Calculated properties

Formula & Space group & System & Theory & Remark & Result & experiment \\
\hline
Zr3FeN & Cmcm, No. 63 & - & GGA-PBEsol & - & cell volume per atom 16 Å^3/atom & - \\
CoNi2 & P-3m1 & (0001) surface, 18.0 Å film & WC & - & work function 4.9 eV & - \\
Sc2InN3 & Pmmm, No. 47 & neutral native nitrogen interstitial (N_i), 24-atom host supercell & HSE06 hybrid DFT & - & theoretical occupied-unoccupied gap 0.822 eV; net spin magnetisation per cell 1 μB; largest local magnetic moment (spin contribution) 0.263 μB & - \\
BaAgSeF & P4/nmm & (100) surface, 8.6 Å film & HSE06 hybrid DFT & - & surface energy per unit area 0.6 J/m2 & - \\
YbPtGe & Pnma, No. 62 & (010) facet, 8.7 Å thick film & r2SCAN meta-GGA & doubtful & surface energy per unit area 1.3 J/m2 & - \\
Ta2TiPt2Se10 & Cm & sheet, 2 layers & HSE06+D3(BJ) & - & work function 5.3 eV & - \\
Cu3SbSe4 & I-42m & Pt substituting for Sb, 1 in 4 & HSE06 hybrid DFT & - & substitutional energy 1.3 eV & - \\
La4Ti3O12 & R-3, No. 148 & gold-for-titanium substitution (Au_Ti) (site 1 of 2), site fraction 1/6 & PET-OMat-S (machine-learned potential) & - & substitutional energy 10.2 eV & - \\
BaInSnH & P3m1, No. 156 & gallium-for-indium substitution (Ga_In), doped with 11.1% gallium & HSE06 hybrid DFT & - & unit cell dimension a 4.742 Å; lattice constant c 5.441 Å; mean separation between the doped site and its nearest neighbour (NN) 1.726 Å; volume change per atom -0.975 % & - \\
CrNi5 & P-62m, No. 189 & (10-10) facet, 14.7 Å thick film & GGA-PBEsol & - & surface energy per unit area 2.8 J/m2 & - \\
tetragonal perovskite SnTiO3 & P4mm & - & TASK & - & photon energy at which the absorption coefficient reaches 10 μm⁻¹ 3.241 eV; optical reflectivity at a wavelength of 589 nm 16.90 %; refractive index at 589 nm 2.396; absorption index k at 589 nm 0.000; refractive index at 193 nm 2.744; absorption index k at 193 nm 1.106 & - \\
CaSi3 & I4/mmm, No. 139 & magnesium-for-calcium substitution (Mg_Ca) (17-fold site), site fraction 1/16 & AM05 & doubtful: it includes the strain energy of another functional's geometry & substitutional energy 1.6 eV & - \\
TiTaAl2C4 & C2/m & (010) surface, 7.7 Å film & r2SCAN meta-GGA & - & ⟨dNN⟩ 2.094 Å; film thickness (nucleus to nucleus) 6.434 Å; closest atom–atom distance 2.032 Å & - \\
LiHfPtAl & F-43m, No. 216 & cadmium-for-aluminum substitution (Cd_Al), site fraction 1/8 & GGA-PBEsol & doubtful: the moment doesn't fit the electron count, so bands are partly filled on this k-mesh & net spin magnetisation per cell 0.812 μB; largest local magnetic moment (spin contribution) 0.055 μB & - \\
V4C3 & Cmmm, No. 65 & neutral native carbon interstitial (C_i), 28-atom host supercell & DFT-LDA & - & density of states N(E) averaged over approximately EF ± 0.4 eV 0.537 states/eV per atom & - \\
ScIrGa2 & P2_1/m, No. 11 & - & HSE06 hybrid DFT & - & theoretical band gap Eg 0.0 eV & - \\
Hf2SnSSe5 & Cm, No. 8 & - & SCAN+rVV10 & - & conduction-band effective mass 0.47 m₀ & - \\
Sn3Ge2S5Se5 & Cm, No. 8 & isolated sheet, layer number N = 1 & r2SCAN+D3(BJ) & - & cleaving energy 0.3 J/m2 & - \\
AgCu6 & R-3 & (11-20) surface, 10.2 Å film & r2SCAN meta-GGA & - & work function 4.5 eV & - \\
NpP & Pm-3m & - & LDA (VWN) & - & density of states N(E) averaged over approximately EF ± 0.4 eV 2.435 states/eV per atom; spin polarization P close to the Fermi level 83.18 %; largest local magnetic moment (spin contribution) 3.397 μB & NpP (NaCl type, Fm-3m): ordered moment 1.8 μB (for Np, smaller of two moments in 3+3- structure) \\
laurionite-type HPbOI & - & (010) facet, 4.2 Å thick film & HSE06 hybrid DFT & - & electron affinity (EA) 2.5 eV & - \\
Ni2CuAl2 & P3m1, No. 156 & (11-20) facet, 4.0 Å thick film & SevenNet-l3i5 (machine-learned potential) & - & surface energy per unit area 1.5 J/m2 & - \\
Mg2Nb2O7 & C2/m, No. 12 & (010) facet, 8.7 Å thick film & vdW-DF-C09 & doubtful: it includes the strain energy of another functional's geometry & surface energy per unit area 0.9 J/m2 & - \\
Rb2OsF6 & Fm-3m, No. 225 & (110) facet, 12.2 Å thick film & HSE06 hybrid DFT & - & electron affinity (EA) 3.8 eV & - \\